First-principles data

Q: What does r2SCAN+rVV10//rev-vdW-DF2 give for NH3 adsorbed on Rh(100) (1.16 nm² cell)?
A: The mean adsorption energy per adsorbate (negative if bound) (0.9 per nm²) is -1.29 eV, the mean adsorption energy per adsorbate (negative if bound) (3.4 per nm²) is -1.11 eV, the mean adsorption energy per adsorbate (negative if bound) (5.2 per nm²) is -0.94 eV and the mean adsorption energy per adsorbate (negative if bound) (6.9 per nm²) is -0.79 eV.

Q: What does optB88-vdW//rev-vdW-DF2 give for an adlayer of cod on Al/Cu-terminated θ-CuAl2(101) (1.88 nm² cell, cod: 1,5-cyclooctadiene) (remark: not checked against measurements)?
A: The mean adsorption energy per adsorbate (negative if bound) (0.5 per nm²) is -0.57 eV, the mean adsorption energy per adsorbate (negative if bound) (1.6 per nm²) is -0.78 eV, the mean adsorption energy per adsorbate (negative if bound) (2.1 per nm²) is -0.83 eV and the mean adsorption energy per adsorbate (negative if bound) (3.2 per nm²) is -0.73 eV.